{"compound": "a-SiO2/a-HfO2 heterostructure with a ternary oxide interlayer of 75 cation% W and 25 cation% Y", "method": "DFT-r2SCAN", "remark": "a learned potential made the glass", "added thickness [Å]": 3.93, "energy per cation from its crystalline oxide [eV]": -0.001}
{"compound": "cubic aluminum(100) contact to cubic lithium fluoride (100)", "method": "r2SCAN+rVV10 with HSE06 band edges", "remark": "this method failed a lab check: a barrier's change between two metals on one substrate", "electron barrier [eV]": 6.21, "hole barrier [eV]": 5.64}
{"compound": "monolayer gallium telluride on a chromium(110) electrode", "method": "r2SCAN+rVV10 with HSE06 band edges", "remark": "this method failed a lab check: a barrier's change between two contacts, against spectra", "electron barrier [eV]": 0.636, "hole barrier [eV]": 1.49}
{"compound": "monolayer MoSi2N4 on a titanium(10-11) electrode", "method": "r2SCAN+rVV10 with HSE06 band edges", "remark": "this method failed a lab check: a barrier's change between two contacts, against spectra", "electron barrier [eV]": -0.0347, "hole barrier [eV]": 2.41}
{"compound": "tetragonal iridium oxide (100)/monoclinic tricalcium tungstate (010)", "method": "r2SCAN+rVV10", "remark": "this method failed a lab check: work of separation", "work of separation [J/m²]": 2.88}
{"compound": "monolayer zirconium trisulfide on a niobium diselenide electrode", "method": "r2SCAN+rVV10 with HSE06 band edges", "remark": "this method failed a lab check: a barrier's change between two contacts, against spectra", "electron barrier [eV]": 1.06, "hole barrier [eV]": 0.968}
{"compound": "tetragonal pentatungsten trisilicide (100)/hexagonal aluminum nitride (10-10)", "method": "r2SCAN+rVV10", "remark": "this method failed a lab check: work of separation", "work of separation [J/m²]": 1.90}
{"compound": "indium monoselenide (0001) [P63/mmc] on a trigonal lanthanum oxide (01-11) substrate, fit 2", "method": "r2SCAN+rVV10 with HSE06 band edges", "valence offset (film less substrate) [eV]": 0.559, "conduction offset (film less substrate) [eV]": -3.59}